Simulation summary

Task: estimate the DFT (r2SCAN) result for AcCrOSe₂ (C2/m).
Answer: average volume per atom 20 A^3/atom

Task: estimate the DFT (r2SCAN) result for Mg₂GaSn₃ (P4/mmm).
Answer: Ga 4s PDOS at E_F (states/eV/Ga atom) 0.14, Ga 4p PDOS at E_F (states/eV/Ga atom) 0.28, Sn 5s PDOS at E_F (states/eV/Sn atom) 0.074 and Sn 5p PDOS at E_F (states/eV/Sn atom) 0.50

Q: What does DFT (r2SCAN) give for Ca3Ir3Zn (Cmcm)?
A: The computed band-gap energy is 0.0 eV.

Task: estimate the DFT (r2SCAN) result for KCuScS₃ (P2₁/m).
Answer: σ_abs/V for a small spherical nanoparticle in water at λ = 400–700 nm 6.4 μm²/μm³ and σ_abs/V for a small spherical nanoparticle in water at λ = 700–1350 nm 9.9 μm²/μm³

Q: What does r2SCAN+rVV10 give for Rb₃CeSc₂S₆ (C2/m)?
A: The site-resolved magnetic moment (Ce) is 0.99 μ_B.

Task: estimate the r2SCAN+rVV10 result for CsBiZnSe₃ (P2₁/m).
Answer: cesium electric field gradient (V_zz) -5.27 ×10²¹ V/m², asymmetry parameter of the electric field gradient at Cs 0.92, magnitude of the Cs quadrupole coupling constant 0.437 MHz, highest nuclear quadrupole resonance frequency of cesium 0.085 MHz, bismuth electric field gradient (V_zz) -7.11 ×10²¹ V/m² and asymmetry parameter of the electric field gradient at Bi 0.32

Q: What does r2SCAN+U give for Ba₄CaCu₂V₄F₂₈ (C2)?
A: The average Bader volume of Ba is 23.5 Å^3, the average Bader volume of Ca is 11.3 Å^3, the average Bader volume of Cu is 9.5 Å^3, the average Bader volume of V is 7.1 Å^3 and the average Bader volume of F is 14.0 Å^3.

Q: What does DFT (r2SCAN) give for Na₃Sc₂InS₆ (C2/m)?
A: The VB1–VB2 splitting is 0.00 eV.